Calculated properties

K2Mg2AsP in P4mm; the study of doping limits (r2SCAN, against HSE06's band edges); p-type doping limit relative to the valence band maximum: -0.37 eV; E$_{C}$ − E$_{F}$ at the n-type doping limit: -0.16 eV; max(n-type doping limit below CBM, p-type doping limit above VBM): -0.16 eV
BP in P63mc; the study of doping limits (r2SCAN, against HSE06's band edges); p-type doping limit relative to the valence band maximum: -1.00 eV; E$_{C}$ − E$_{F}$ at the n-type doping limit: -0.66 eV; max(n-type doping limit below CBM, p-type doping limit above VBM): -0.66 eV
Cu$_{4}$GeO$_{4}$ in I$\bar{4}$m2; the study of doping limits (r2SCAN, against HSE06's band edges); p-type doping limit relative to the valence band maximum: -0.21 eV
CdRh$_{2}$Se$_{4}$ in Fd$\bar{3}$m; the study of doping limits (r2SCAN+rVV10, against HSE06's band edges); p-type doping limit relative to the valence band maximum: -0.10 eV; E$_{C}$ − E$_{F}$ at the n-type doping limit: -0.08 eV
tolovkite (IrSbS); the study of doping limits (r2SCAN+rVV10, against HSE06's band edges); p-type doping limit relative to the valence band maximum: -0.44 eV; E$_{C}$ − E$_{F}$ at the n-type doping limit: -0.30 eV
In$_{2}$SiO$_{5}$ in C2/c; the study of doping limits (r2SCAN+rVV10, against HSE06's band edges); p-type doping limit relative to the valence band maximum: 1.06 eV; E$_{C}$ − E$_{F}$ at the n-type doping limit: -1.27 eV
4H-gallium arsenide; the study of doping limits (r2SCAN, against HSE06's band edges); p-type doping limit relative to the valence band maximum: -0.89 eV; E$_{C}$ − E$_{F}$ at the n-type doping limit: -0.28 eV
ordered In$_{0.5}$Ga$_{0.5}$As in Pmn2$_{1}$; the study of doping limits (r2SCAN+rVV10, against HSE06's band edges); p-type doping limit relative to the valence band maximum: -0.86 eV; E$_{C}$ − E$_{F}$ at the n-type doping limit: -0.67 eV
Lu6PtCl10 in P-1; the study of doping limits (r2SCAN+rVV10, against HSE06's band edges); p-type doping limit relative to the valence band maximum: -0.76 eV
Mg3Zn11O14 in Cm; the study of doping limits (r2SCAN+rVV10, against HSE06's band edges); p-type doping limit relative to the valence band maximum: 0.03 eV; E$_{C}$ − E$_{F}$ at the n-type doping limit: -1.45 eV
Cu$_{4}$Al$_{20}$TeS$_{31}$ in R3m; the study of doping limits (r2SCAN+rVV10, against HSE06's band edges); p-type doping limit relative to the valence band maximum: 1.01 eV; E$_{C}$ − E$_{F}$ at the n-type doping limit: 0.54 eV; lower of the n-type and p-type doping limits: 0.54 eV
Na$_{2}$TaNbSe$_{2}$S$_{2}$ in P$\bar{6}$m2; the study of doping limits (r2SCAN, against HSE06's band edges); p-type doping limit relative to the valence band maximum: -1.56 eV; E$_{C}$ − E$_{F}$ at the n-type doping limit: 0.79 eV
pyrochlore dysprosium titanate; the study of doping limits (r2SCAN, against HSE06's band edges); p-type doping limit relative to the valence band maximum: 1.56 eV; E$_{C}$ − E$_{F}$ at the n-type doping limit: 0.61 eV
Ru8Te13S3 in R3; the study of doping limits (r2SCAN+rVV10, against HSE06's band edges); p-type doping limit relative to the valence band maximum: 0.00 eV; E$_{C}$ − E$_{F}$ at the n-type doping limit: -0.95 eV
Bi3Al5O12 in Ia-3d; the study of doping limits (r2SCAN, against HSE06's band edges); p-type doping limit relative to the valence band maximum: 0.46 eV
zinc silicate-II; the study of doping limits (r2SCAN, against HSE06's band edges); p-type doping limit relative to the valence band maximum: 1.05 eV; E$_{C}$ − E$_{F}$ at the n-type doping limit: -0.51 eV
Li2MgSiTe2Se2 in No. 7; the study of doping limits (r2SCAN, against HSE06's band edges); p-type doping limit relative to the valence band maximum: 0.90 eV; E$_{C}$ − E$_{F}$ at the n-type doping limit: 1.37 eV; lower of the n-type and p-type doping limits: 0.90 eV
Mg$_{3}$Al$_{2}$Ge$_{3}$P$_{8}$ in P$\bar{4}$; the study of doping limits (r2SCAN, against HSE06's band edges); p-type doping limit relative to the valence band maximum: 1.00 eV; E$_{C}$ − E$_{F}$ at the n-type doping limit: 0.76 eV; lower of the n-type and p-type doping limits: 0.76 eV
BaHgS2 in Pmc21; the study of doping limits (r2SCAN, against HSE06's band edges); p-type doping limit relative to the valence band maximum: 0.47 eV; E$_{C}$ − E$_{F}$ at the n-type doping limit: 0.10 eV; lower of the n-type and p-type doping limits: 0.10 eV
Na$_{4}$Bi$_{3}$TaO$_{12}$ in R$\bar{3}$; the study of doping limits (r2SCAN, against HSE06's band edges); p-type doping limit relative to the valence band maximum: 1.90 eV; E$_{C}$ − E$_{F}$ at the n-type doping limit: -0.89 eV
mercuric sulfate (HgSO$_{4}$) in Pmn2$_{1}$; the study of doping limits (r2SCAN, against HSE06's band edges); p-type doping limit relative to the valence band maximum: 0.84 eV; E$_{C}$ − E$_{F}$ at the n-type doping limit: 0.40 eV
otavite (CdCO3) in R-3c; the study of doping limits (r2SCAN, against HSE06's band edges); p-type doping limit relative to the valence band maximum: 0.38 eV; E$_{C}$ − E$_{F}$ at the n-type doping limit: 0.51 eV